Calculated properties

Q: What does mBEEF give for KNa2NiO2 (space group No. 139) (remark: doubtful: the run may have ended in a false, metastable or unconverged electronic or spin state)?
A: The density of states within about 0.4 eV of the Fermi level is 0.453 states/eV per atom, the spin polarisation near the Fermi level is -100 % and the largest spin moment on one atom is 0.747 μB.

Task: estimate the PBEsol result for Co3Fe5NiPd (space group No. 8).
Answer: density of states within about 0.4 eV of the Fermi level 0.905 states/eV per atom, spin polarisation near the Fermi level -61.58 % and largest spin moment on one atom 2.751 μB

Q: What does MACE-MPA-0 (machine-learned potential) give for Na substituting for Sr (12-fold site) in Ruddlesden–Popper Sr3Ti2O7 (space group I4/mmm) (1 in 6)?
A: The substitution energy is 4.10 eV.

Task: estimate the HISS result for a neutral Ti vacancy (site 1 of 2) in Ti4InGeC2 (space group P-6m2) (32-atom cell) (remark: doubtful: the average over energy may be far from the value at the Fermi level itself, and can even change the other way).
Answer: density of states within about 0.4 eV of the Fermi level 0.282 states/eV per atom

Task: estimate the r2SCAN+D4 result for Hg2MgSe5Zn2 (space group No. 119).
Answer: hole mass (harmonic mean over directions) 0.220 m_e

Task: estimate the HSE06 result for an iridium dopant on a cobalt site (Ir_Co) in CoMoRu10 (space group No. 148) (1 in 4).
Answer: substitution energy -1.50 eV

Task: estimate the HSE06 result for AlBa3O8SSb2 (space group No. 8) (middle pair).
Answer: density of states within about 0.4 eV of the Fermi level 0.075 states/eV per atom

Q: What does BEEF-vdW give for AgZnZr4(110) (space group No. 123) (6.9 Å film)?
A: The work function is 4.12 eV.

Task: estimate the r2SCAN result for a neutral aluminum vacancy (V_Al) (12-fold site) in Al3Co (space group No. 164) (36-atom cell).
Answer: mean outward shift of the defect site's first shell of neighbours -0.033 Å and largest shift of a host atom 0.039 Å

Q: What does r2SCAN give for the (100) surface of B5N4P (space group I-4) (9.0 Å film)?
A: The theoretical smallest direct gap is 1.902 eV.

Task: estimate the PBEsol result for the (100) surface of Pt7ZnSi2 (space group I4/mmm) (3.9 Å film).
Answer: density of states within about 0.2 eV of the Fermi level 0.433 states/eV per atom

Q: What does HSE06 give for AlCa2Zn3(10-10) (space group No. 194) (14.5 Å film)?
A: The work function is 2.87 eV.

Task: estimate the HSE06 result for V4W5 (space group No. 139).
Answer: density of states within about 0.4 eV of the Fermi level 0.636 states/eV per atom

Q: What does DD-r2SCANH give for Bi substituting for Si (site 1 of 2) in SiO2 (space group Ibam) (1 in 12) (remark: doubtful)?
A: The theoretical widest gap near the Fermi level is 4.671 eV.
Experiment gives undoped SiO2 (hexagonal, P3121) a band gap of 8.9 eV (direct).

Q: What does AM05 give for a neutral oxygen vacancy (V_O) in AlCOY (space group No. 186) (32-atom cell)?
A: The theoretical widest gap near the Fermi level is 0.631 eV and the theoretical gap between filled and empty levels is 0.631 eV.

Q: What does r2SCAN give for neutral antisite cobalt on the platinum sublattice (Co_Pt) in Co2Ge2PdPt (space group No. 99) (24-atom cell)?
A: The density of states within about 0.4 eV of the Fermi level is 0.541 states/eV per atom, the spin polarisation near the Fermi level is -56.67 %, the net spin moment of the cell is 8.208 μB and the largest spin moment on one atom is 1.501 μB.

Q: What does PBEsol give for the (10-10) surface of Zr6CuAs2 (space group P-62m) (19.2 Å film)?
A: The theoretical band gap is 0.00 eV.

Q: What does r2SCAN give for CaCu2P2Sr(11-20) (space group No. 164) (4.0 Å film)?
A: The surface energy is 1.05 J/m2.

Task: estimate the N12-SX result for an ultrathin sheet of CaPS3.
Answer: ionization potential 7.55 eV

Q: What does WC give for a mercury dopant on an aluminum site (Hg_Al) (next to 6 Al, 1 Co, 1 Cu and 3 Rh) in Al6CoCu2Rh (space group No. 156) (1 in 18) (remark: doubtful: it includes the strain energy of another functional's geometry)?
A: The substitution energy is 1.16 eV.

Task: estimate the r2SCAN+D3(BJ)-ATM result for Li2NbO3 (space group No. 12).
Answer: theoretical widest gap near the Fermi level 2.332 eV and theoretical gap between filled and empty levels 0.771 eV

Task: estimate the r2SCAN result for Co4GaIn2Ru (space group No. 107).
Answer: density of states within about 0.4 eV of the Fermi level 0.561 states/eV per atom, spin polarisation near the Fermi level -13.48 % and largest spin moment on one atom 1.760 μB

Task: estimate the PBEsol result for neutral oxygen in an interstitial position (O_i) in GeSi3Sr2Zn4 (space group No. 115) (30-atom cell, from the pure elements).
Answer: formation energy -2.99 eV

Task: estimate the r2SCAN+D3(BJ) result for an ultrathin sheet of GaS2 (space group No. 2) (1 layer).
Answer: electron effective mass 0.37 m_e

Q: What does r2SCAN give for AlSe8W4(001) (space group No. 216) (5.1 Å film)?
A: The mean distance to the nearest neighbour is 2.461 Å, the distance between the film's outermost nuclei is 3.260 Å and the shortest distance between two atoms is 2.417 Å.

Task: estimate the r2SCAN+D3(BJ)-ATM result for an ultrathin sheet of Ga2In2Se3Te (space group No. 6) (2 layers).
Answer: cleavage energy 0.22 J/m2

Task: estimate the r2SCAN result for Cl3CuFr (space group No. 15).
Answer: lattice constant a 7.423 Å, lattice constant b 12.54 Å and lattice constant c 6.185 Å

Task: estimate the OFR2 result for delta-Al3Ni2 (space group P-3m1).
Answer: density of states within about 0.4 eV of the Fermi level 0.290 states/eV per atom

Task: estimate the r2SCAN+D3(BJ) result for S3Se2TeW3 (space group No. 8).
Answer: formation energy -0.69 eV/atom

Task: estimate the rVV10 result for In2Sb2Se3Te3 (space group No. 12).
Answer: bulk modulus 36 GPa

Task: estimate the TM result for Cu substituting for Si in C40 CrSi2 (space group P6222) (1 in 18) (remark: doubtful: it includes the strain energy of another functional's geometry).
Answer: substitution energy 1.34 eV

Task: estimate the OFR2 result for an ultrathin sheet of AlCl6In (space group No. 5) (4 layers).
Answer: ionization potential 7.84 eV